With hybrid DFT (HSE06), we obtain for Pb replacing C in 3C-SiC (charge-neutral) a distance from Pb to Si (the 4 nearest Si) of 2.29 Å and a stretching force constant between Pb and Si (the 4 nearest Si) of 17.8 eV/Å².